Simulation summary

With HSE06, we obtain for PtCoSr3O6 (R-3c) a calculated energy of the lowest unoccupied state relative to the highest occupied state of 3.741 eV and a maximum site-projected spin moment of 2.696 Bohr magnetons.
With SG4, we obtain for Sb replacing Se (Sb_{Se}) (site 4 of 5) in Sn4HfSe10 (C2/m) (1 out of 20) a calculated energy of the lowest unoccupied state relative to the highest occupied state of 0.000 eV.
With PBEsol, we obtain for a neutral Te vacancy (V_{Te}) in Pb3Se2Te (P-3m1) (24-atom simulation cell) a calculated energy of the lowest unoccupied state relative to the highest occupied state of 0.000 eV.
With LDA, we obtain for Te replacing Sb (Te_{Sb}) (site 2 of 4) in AlIn5As2Sb4 (P1) (1 out of 12) a calculated energy of the lowest unoccupied state relative to the highest occupied state of 0.000 eV.
Calculations on a neutral Mo vacancy (V_{Mo}) (next to 4 Se and 2 Te) in Mo3WSe7Te (Pm) (24-atom simulation cell) with HSEsol yield a calculated energy of the lowest unoccupied state relative to the highest occupied state of 0.000 eV.
With LDA, we obtain for Ir replacing Ru (Ir_{Ru}) in Al2Ru3La5 (I2_13) (1 out of 12) a calculated energy of the lowest unoccupied state relative to the highest occupied state of 0.000 eV.
With PBEsol, we obtain for a neutral In interstitial in Cu4In3GaO8 (P2/m) (32-atom cell) a calculated energy of the lowest unoccupied state relative to the highest occupied state of 0.000 eV.
Calculations on Au replacing Hg (Au_{Hg}) (next to 1 Se and 3 Te) in Hg2Cd4Se3Te3 (P3m1) (1 out of 6) with PBE0 (remark: doubtful) yield a calculated energy of the lowest unoccupied state relative to the highest occupied state of 0.000 eV, a net spin magnetisation per cell of 0.000 Bohr magnetons and a maximum site-projected spin moment of 0.000 Bohr magnetons.
With HSE06, we obtain for Ag substituting for Zn in Mg2CdZnO4 (P-4m2) (1 in 8) a calculated energy of the lowest unoccupied state relative to the highest occupied state of 1.404 eV, a net spin magnetisation per cell of 1 Bohr magnetons and a maximum site-projected spin moment of 0.394 Bohr magnetons.
With HSE06+D3(BJ), we obtain for a neutral O interstitial in TiBr2I (Amm2) (32-atom cell) a calculated energy of the lowest unoccupied state relative to the highest occupied state of 1.189 eV.
With BEEF-vdW, we obtain for In2AsSb (Cm) a calculated energy of the lowest unoccupied state relative to the highest occupied state of 0.000 eV.
Calculations on a neutral native As interstitial (As_{i}) in AlIn3As4 (R3m) (48-atom simulation cell) with r²SCAN+D3(BJ)-ATM yield a calculated energy of the lowest unoccupied state relative to the highest occupied state of 0.000 eV.
Calculations on a neutral Zn vacancy in CdZn2S3 (Imm2) (30-atom cell) with DD-PBE0 yield a calculated energy of the lowest unoccupied state relative to the highest occupied state of 0.000 eV.
Calculations on Cu replacing Au (Cu_{Au}) in AuHfN (R-3m) (1 out of 8) with PBEsol+SOC yield a calculated energy of the lowest unoccupied state relative to the highest occupied state of 0.000 eV.
With BEEF-vdW, we obtain for a neutral Pb-on-Te antisite defect (Pb_{Te}) (site 2 of 4) in Sn3Pb3Se2Te4 (Cm) (36-atom simulation cell) a calculated energy of the lowest unoccupied state relative to the highest occupied state of 0.000 eV.
With HSE06, we obtain for Mo replacing Ta (Mo_{Ta}) in KGeTaS5 (P-1) (1 out of 6) a calculated energy of the lowest unoccupied state relative to the highest occupied state of 1.113 eV, a net spin magnetisation per cell of 1 Bohr magnetons and a maximum site-projected spin moment of 0.696 Bohr magnetons.